DFT results

According to r2SCAN+rVV10, Pm-3m YB6(110) on I-42d CdSnP2(110) (remark: this method failed a lab check: work of separation) has a work of separation W<sub>sep</sub> of 1.65 J/m2.
According to r2SCAN+rVV10, orthorhombic SrZrO<sub>3</sub> (101) on a c-BN (100) substrate has a work of separation W<sub>sep</sub> of 2.87 J/m2, a shortest film–substrate distance of 1.39 Å and an interface dipole (ID) of -1.38 eV.
At the a dielectric-dependent hybrid+SOC level, a La<sub>0.5</sub>Bi<sub>0.5</sub>Al<sub>0.75</sub>Sc<sub>0.25</sub>O<sub>3</sub>/LaAl<sub>0.75</sub>Sc<sub>0.25</sub>O<sub>3</sub> heterostructure grown on La<sub>0.5</sub>Bi<sub>0.5</sub>Al<sub>0.75</sub>Sc<sub>0.25</sub>O<sub>3</sub>(001) (remark: this method failed a lab check: barrier for electrons) shows an E<sub>c</sub>(LaAl<sub>0.75</sub>Sc<sub>0.25</sub>O<sub>3</sub>) - E<sub>c</sub>(La<sub>0.5</sub>Bi<sub>0.5</sub>Al<sub>0.75</sub>Sc<sub>0.25</sub>O<sub>3</sub>) of 1.56 eV.
According to r2SCAN+rVV10, F-43m AlAs(110) on I4/m Ba2CaWO6(112), fit 3 has a work of separation W<sub>sep</sub> of 1.31 J/m2, a shortest film–substrate distance of 1.78 Å and an interface dipole (ID) of 2.09 eV.
According to r2SCAN+rVV10 with HSE06 band edges, orthorhombic GeSe (100) grown on hexagonal MoSe<sub>2</sub> (0001) has an E<sub>v</sub>(GeSe) - E<sub>v</sub>(MoSe<sub>2</sub>) of 0.490 eV and an E<sub>c</sub>(GeSe) - E<sub>c</sub>(MoSe<sub>2</sub>) of 0.420 eV.
At the r2SCAN level, BaCu<sub>2</sub>Ge [Pmmn, #59] shows a bulk modulus of 58 GPa.
According to HSE06+SOC, an In<sub>0.0625</sub>Ga<sub>0.9375</sub>As/In<sub>0.25</sub>Ga<sub>0.75</sub>As heterostructure grown on In<sub>0.0625</sub>Ga<sub>0.9375</sub>As(001) has an E<sub>c</sub>(In<sub>0.25</sub>Ga<sub>0.75</sub>As) - E<sub>c</sub>(In<sub>0.0625</sub>Ga<sub>0.9375</sub>As) of -0.157 eV, an E<sub>v</sub>(In<sub>0.0625</sub>Ga<sub>0.9375</sub>As) - E<sub>v</sub>(In<sub>0.25</sub>Ga<sub>0.75</sub>As) of -0.0811 eV, a calculated energy gap of In<sub>0.0625</sub>Ga<sub>0.9375</sub>As of 1.17 eV and a calculated energy gap of In<sub>0.25</sub>Ga<sub>0.75</sub>As of 0.932 eV.
According to r2SCAN, ScFeAl [Amm2, #38] has a largest atomic magnetic moment of 2.53 μB, a saturation magnetic polarisation J<sub>s</sub> of 0.41 T, an abs((N_↑ − N_↓)/(N_↑ + N_↓)) at E<sub>F</sub> of 16 % and a magnetic energy difference ΔE = E<sub>other</sub> − E<sub>FM</sub> (lowest-energy other order) of 4 meV per magnetic atom.
At the r2SCAN+rVV10 level, I4/mcm CuAl2(110) on R-3c Ga2O3(0001) shows a shortest film–substrate distance of 1.87 Å and an interface dipole (ID) of 1.26 eV.
At the r2SCAN+rVV10 level, monolayer HfSe2 on Sn(100) shows a work of adhesion W<sub>adh</sub> for rigid separation of 0.391 J/m2, an interlayer distance of 3.28 Å, a WF of the contact of 4.22 eV and a vacuum level with the sheet relative to that without it of 0.731 eV.
According to r2SCAN+rVV10, cubic Xe (100) on a half-Heusler YPtSb (100) substrate has a work of separation W<sub>sep</sub> of 0.222 J/m2, a shortest film–substrate distance of 3.21 Å and an interface dipole (ID) of -0.699 eV.
At the r2SCAN+rVV10 level, cubic ZnSe (110) on a cubic NaCl (110) substrate, coincidence cell 3 shows a work of separation W<sub>sep</sub> of 0.685 J/m2, a shortest film–substrate distance of 2.47 Å and an interface dipole (ID) of 1.26 eV.
At the r2SCAN+rVV10 level, δ-NbN (100) on a monoclinic ScNbO<sub>4</sub> (010) substrate shows a shortest film–substrate distance of 2.15 Å and an interface dipole (ID) of -0.221 eV.
According to r2SCAN+rVV10 with HSE06 band edges, zinc-blende ZnTe (110) grown on SiC (110) (F-43m) has an E<sub>v</sub>(ZnTe) - E<sub>v</sub>(SiC) of 0.976 eV and an E<sub>c</sub>(ZnTe) - E<sub>c</sub>(SiC) of 0.787 eV.
According to r2SCAN+rVV10, orthorhombic Y<sub>4</sub>C<sub>5</sub> (110) on a triclinic Ca<sub>2</sub>V<sub>2</sub>O<sub>7</sub> (101) substrate (remark: this method failed a lab check: work of separation) has a work of separation W<sub>sep</sub> of 1.33 J/m2.
According to r2SCAN+rVV10, Fm-3m LaBi(100) on I41/amd HfSiO4(110) (remark: this method failed a lab check: work of separation) has a work of separation W<sub>sep</sub> of 0.618 J/m2.